Within HSE06, PbCd2ZnSe4 [No. 6] ((001) in-plane biaxial strain of -2.4%) is found to have a theoretical lowest direct bandgap of 2.033 eV, an elastic strain energy of 5.514 meV per atom and an average in-plane stress (tensile positive) of -1.338 GPa. Within HSE06, Sr6Ca2N4Se [No. 160] ((0001) in-plane biaxial strain of +0.8%) is found to have a theoretical lowest direct bandgap of 0.796 eV, an elastic strain energy of 0.819 meV per atom and an average in-plane stress (tensile positive) of 0.607 GPa. Mg3SSe2 [P3m1] was studied in revM11, where its theoretical lowest direct bandgap equals 8.317 eV. Cd2Hg2ZnSe5 [No. 160] ((10-10) in-plane biaxial strain of -1.2%) was studied in HSE06, where its theoretical lowest direct bandgap equals 0.589 eV, its elastic strain energy equals 1.988 meV per atom and its average in-plane stress (tensile positive) equals -0.948 GPa.